Computed values

| compound | symmetry | case | theory | remark | (+2/0) thermodynamic transition level above the valence band edge [eV] | pressure coefficient of ε(+2/0) − E$_{V}$ [meV/GPa] | linear pressure coefficient of E$_{CBM}$ − ε(+2/0) [meV/GPa] |
|---|---|---|---|---|---|---|---|
| monoclinic zirconia | P2$_{1}$/c | complex formed by C substituting for O and Mg substituting for Zr, minimum-energy configuration at every charge state | DD-r²SCAN | its two charges lie on unlike sites or axes; not checked against measurements | 3.86 | 9 | -8 |